LAK predicts that Ag4Ga4Se3S5 [P1] (remark: doubtful: it includes the strain energy of another functional's geometry) has a formation energy referenced to the Pna21 phases of AgGaS₂ and AgGaSe₂ of 6.319 meV atom⁻¹.
LAK predicts that ordered AgGaSe₁.₇₅S₀.₂₅ [P1, No. 1] (remark: doubtful: it includes the strain energy of another functional's geometry) has a formation energy referenced to the Pna21 phases of AgGaS₂ and AgGaSe₂ of 1.620 meV atom⁻¹.